crystal, space group, case, method, result
TiVGaC, "P6₃mc, No. 186", -, r2SCAN, heat of formation -0.72 eV/atom
Hf₂ZnB₂, "P-6m2, No. 187", -, r2SCAN, calculated bandgap 0.00 eV
MnAs₂O₄, "P4₂/mbc, No. 135", -, r2SCAN+U, bulk modulus B 56 GPa
SrHg5, C2/m, -, r2SCAN, magnetic moment 0.00 μ_B/atom
Tm₅Ir₁₉P₁₂, "P-62m, No. 189", -, r2SCAN, volume 15.0 Å3/atom
Ca₄PdCu₃, "Pmm2, No. 25", -, the RPA on formation and cohesion (on r2SCAN's orbitals), cohesive energy in the random-phase approximation 2.71 eV/atom; compound formation energy from RPA total energies -0.26 eV/atom
TiFePd₆, "P4/mmm, No. 123", -, r2SCAN, magnetic moment 0.58 μ_B/atom
FePt₆Zn, "P4/mmm, No. 123", (112) facet, r2SCAN, WF 5.26 eV
K2Ag3Pb2O6, P-31m, -, r2SCAN, bulk modulus B 82 GPa
Y4MgS7, Cm, -, "diffusion Monte Carlo on cohesion (with LDA's fixed nodes, against r2SCAN+rVV10)", DMC correction to the cohesive energy -0.14 eV/atom
La₂ZnGa₃, "Fmmm, No. 69", -, r2SCAN, bulk modulus B 69 GPa
Zr₂Zn, "I4/mmm, No. 139", (211) facet, r2SCAN, surface energy per unit area 1.88 J/m^2